With rSCAN, we obtain for YC2 [P6/mmm, #191] a density of electronic states g(E) within roughly 0.2 eV on either side of the Fermi level of 0.422 states/eV per atom.
Calculations on TaNO [C2/m, #12] ((001) biaxial strain, ε = +0.8%) with PBEsol yield a strain-induced change in total energy of 2.450 meV atom⁻¹ and an average in-plane stress (σ_xx + σ_yy)/2 (tensile > 0) of 3.874 GPa.